{"compound": "Mg3HgO4", "space_group": "Cmmm", "system": "O vacancy, site 4h at 0.22 0 0.5", "method": "HSE06", "remark": "further charges may be stable", "(+2/0) level relative to the valence band maximum [eV]": 1.13, "(+2/0) level's depth below the conduction band minimum [eV]": 1.02}
{"compound": "rhombohedral ZnAlAsSe", "space_group": "R3m, No. 160", "system": "substitutional nitrogen impurity at the selenium site (N_Se)", "method": "r²SCAN with HSE06 band edges", "(0/-1) level relative to the valence band maximum [eV]": 0.08, "(0/-1) level's depth below the conduction band minimum [eV]": 2.34}
{"compound": "MgCd4S5", "space_group": "R3m", "system": "Mg vacancy", "method": "HSE06", "remark": "further charges may be stable", "(+2/0) level relative to the valence band maximum [eV]": 0.78, "(+2/0) level's depth below the conduction band minimum [eV]": 1.61, "(0/-2) level relative to the valence band maximum [eV]": 1.08, "(0/-2) level's depth below the conduction band minimum [eV]": 1.30}
{"compound": "spinel MgSc2Se4", "space_group": "Fd-3m", "system": "Mg vacancy", "method": "r²SCAN with HSE06 band edges", "(+2/-2) level relative to the valence band maximum [eV]": 0.40, "(+2/-2) level's depth below the conduction band minimum [eV]": 1.63}
{"compound": "orthorhombic Bi4Se3S3", "space_group": "Pmc21, No. 26", "system": "selenium vacancy (V_Se), position 2a, x/a = 0, y/b = 0.05, z/c = 0.71", "method": "DD-RSH-CAM", "remark": "further charges may be stable", "(+2/0) level relative to the valence band maximum [eV]": 1.39, "(+2/0) level's depth below the conduction band minimum [eV]": 0.22}
{"compound": "orthorhombic BaAgP3O9", "space_group": "P212121, No. 19", "system": "hydrogen interstitial (H_i)", "method": "HSE06", "(+1/-1) level relative to the valence band maximum [eV]": 3.21, "(+1/-1) level's depth below the conduction band minimum [eV]": 1.92}
{"compound": "alpha-BaHf(PO4)2", "system": "substitutional aluminum impurity at the hafnium site (Al_Hf)", "method": "r²SCAN with HSE06 band edges", "remark": "further charges may be stable", "(0/-1) level relative to the valence band maximum [eV]": 1.85, "(0/-1) level's depth below the conduction band minimum [eV]": 4.97}
{"compound": "orthorhombic CaAgSb", "space_group": "Pnma, No. 62", "system": "hydrogen interstitial (H_i)", "method": "DD-RSH-CAM", "(0/-1) level relative to the valence band maximum [eV]": 0.00, "(0/-1) level's depth below the conduction band minimum [eV]": 0.42}
{"compound": "tetragonal ZrGeO4 (zirconium orthogermanate)", "space_group": "I41/a, No. 88", "system": "oxygen vacancy (V_O)", "method": "DD-RSH-CAM", "remark": "further charges may be stable", "(+2/0) level relative to the valence band maximum [eV]": 3.87, "(+2/0) level's depth below the conduction band minimum [eV]": 3.10}
{"compound": "monoclinic Ca4Ta2O9", "space_group": "P21/c, No. 14", "system": "substitutional vanadium impurity at the tantalum site, 4e site (0.17, 0.51, 0.34)", "method": "HSE06", "(0/-1) level relative to the valence band maximum [eV]": 2.87, "(0/-1) level's depth below the conduction band minimum [eV]": 2.70, "(-1/-2) level relative to the valence band maximum [eV]": 3.97, "(-1/-2) level's depth below the conduction band minimum [eV]": 1.61, "(-2/-3) level relative to the valence band maximum [eV]": 5.44, "(-2/-3) level's depth below the conduction band minimum [eV]": 0.13}
{"compound": "orthorhombic CaGa2Se4 (calcium selenogallate)", "space_group": "Fddd, No. 70", "system": "substitutional nitrogen impurity at the selenium site (N_Se), Wyckoff position 32h (0.0, 0.09, 0.25)", "method": "r²SCAN with HSE06 band edges", "remark": "further charges may be stable", "(0/-1) level relative to the valence band maximum [eV]": 0.72, "(0/-1) level's depth below the conduction band minimum [eV]": 2.31}
{"compound": "InPS4", "space_group": "I-4", "system": "S on In's site", "method": "DD-RSH-CAM", "(+3/+2) level relative to the valence band maximum [eV]": 0.43, "(+3/+2) level's depth below the conduction band minimum [eV]": 3.75, "(+2/+1) level relative to the valence band maximum [eV]": 0.70, "(+2/+1) level's depth below the conduction band minimum [eV]": 3.48, "(+1/0) level relative to the valence band maximum [eV]": 1.28, "(+1/0) level's depth below the conduction band minimum [eV]": 2.90}
{"compound": "monoclinic Zn3Se2S", "space_group": "Cc, No. 9", "system": "sulfur vacancy (V_S)", "method": "DD-RSH-CAM", "(+2/0) level relative to the valence band maximum [eV]": 1.71, "(+2/0) level's depth below the conduction band minimum [eV]": 1.60, "(0/-2) level relative to the valence band maximum [eV]": 2.99, "(0/-2) level's depth below the conduction band minimum [eV]": 0.32}
{"compound": "monoclinic Hf3N4 (trihafnium tetranitride)", "space_group": "C2/m, No. 12", "system": "substitutional scandium impurity at the hafnium site (Sc_Hf), lattice site 4i, frac. coords [0.23, 0, 0.73]", "method": "HSE06", "(0/-1) level relative to the valence band maximum [eV]": 0.00, "(0/-1) level's depth below the conduction band minimum [eV]": 1.89}
{"compound": "diboron trioxide-II", "system": "substitutional beryllium impurity at the boron site (Be_B)", "method": "HSE06", "(0/-1) level relative to the valence band maximum [eV]": 1.56, "(0/-1) level's depth below the conduction band minimum [eV]": 9.07}
{"compound": "cubic Hg3Se2Cl2", "space_group": "I213, No. 199", "system": "chlorine self-interstitial (Cl_i)", "method": "HSE06", "(+1/-1) level relative to the valence band maximum [eV]": 2.23, "(+1/-1) level's depth below the conduction band minimum [eV]": 0.66}
{"compound": "rhombohedral Cd4SeS3", "space_group": "R3m, No. 160", "system": "selenium-on-cadmium antisite defect (Se_Cd), position 3a, x/a = 0, y/b = 0, z/c = 0.5", "method": "DD-RSH-CAM", "remark": "further charges may be stable", "(+2/+1) level relative to the valence band maximum [eV]": 0.35, "(+2/+1) level's depth below the conduction band minimum [eV]": 1.88, "(+1/0) level relative to the valence band maximum [eV]": 0.71, "(+1/0) level's depth below the conduction band minimum [eV]": 1.51, "(0/-1) level relative to the valence band maximum [eV]": 2.03, "(0/-1) level's depth below the conduction band minimum [eV]": 0.19}
{"compound": "monoclinic LiAlSi2O6", "space_group": "C2/c, No. 15", "system": "silicon vacancy (V_Si)", "method": "HSE06", "remark": "further charges may be stable", "(+3/+2) level relative to the valence band maximum [eV]": 0.70, "(+3/+2) level's depth below the conduction band minimum [eV]": 6.84, "(+2/+1) level relative to the valence band maximum [eV]": 1.69, "(+2/+1) level's depth below the conduction band minimum [eV]": 5.85, "(+1/0) level relative to the valence band maximum [eV]": 2.28, "(+1/0) level's depth below the conduction band minimum [eV]": 5.26}
{"compound": "tetragonal MgGa2SiN4", "space_group": "I-42m, No. 121", "system": "gallium vacancy (V_Ga)", "method": "r²SCAN with HSE06 band edges", "(-2/-3) level relative to the valence band maximum [eV]": 2.92, "(-2/-3) level's depth below the conduction band minimum [eV]": 1.27}
{"compound": "monoclinic hafnium(IV) oxide", "space_group": "P21/c, No. 14", "system": "vacancy–titanium defect pair (V_Hf–Ti_Hf)", "method": "HSE06", "remark": "the host may rearrange around Ti_Hf–v_Hf(-1); the host may rearrange around Ti_Hf–v_Hf(-2); Ti_Hf–v_Hf can rearrange into a lower defect", "(-1/-2) level relative to the valence band maximum [eV]": 1.97, "(-1/-2) level's depth below the conduction band minimum [eV]": 3.72}
{"compound": "cubic BAs", "space_group": "F-43m", "system": "vacancy of As next to a vacancy of B", "method": "r²SCAN", "remark": "v_As–v_B(-2) can rearrange into a lower defect; v_As–v_B can rearrange into a lower defect", "(-2/-3) level relative to the valence band maximum [eV]": 1.49}
{"compound": "ferroelectric lithium metaniobate", "space_group": "R3c, No. 161", "system": "substitutional copper impurity at the niobium site (Cu_Nb)", "method": "HSE06", "remark": "further charges may be stable", "(+4/+3) level relative to the valence band maximum [eV]": 0.94, "(+4/+3) level's depth below the conduction band minimum [eV]": 4.18, "(+3/+2) level relative to the valence band maximum [eV]": 0.97, "(+3/+2) level's depth below the conduction band minimum [eV]": 4.16, "(+2/+1) level relative to the valence band maximum [eV]": 1.07, "(+2/+1) level's depth below the conduction band minimum [eV]": 4.06}
{"compound": "Si (elemental silicon)", "system": "tin–aluminum defect pair (Sn_Si–Al_Si)", "method": "r²SCAN", "remark": "Al_Si–Sn_Si(0) may not be converged", "(0/-1) level relative to the valence band maximum [eV]": 0.13}
{"compound": "In2TeSe2", "space_group": "I41md", "system": "Sn on In's site", "method": "HSE06", "(+1/-1) level relative to the valence band maximum [eV]": 1.40, "(+1/-1) level's depth below the conduction band minimum [eV]": 0.80}